Computed values

We ran HSE06 hybrid DFT on a N_Se center in zinc-blende ZnSe (F-43m, cubic) (charge -1) and found that its nitrogen–zinc distance for the 4 closest zinc neighbors is 1.98 angstrom and its N–Zn bond-stretching stiffness for each of the 4 Zn atoms closest to N is 6.9 eV/Å².